Sc$_{8}$Fe$_{3}$RuPd$_{4}$ (#139), +0.5% uniaxial deformation along [001]
functional: PET-OMat-S (machine-learned potential)
ΔE vs. the undeformed cell: 0.130 meV per atom
tension-positive uniaxial stress: 0.491 GPa

ordered In$_{0.25}$Ga$_{0.75}$Sb$_{0.5}$As$_{0.5}$ (#156), +3.6% uniaxial deformation along [1-100]
functional: SG4
ΔE vs. the undeformed cell: 7.562 meV per atom
tension-positive uniaxial stress: 2.397 GPa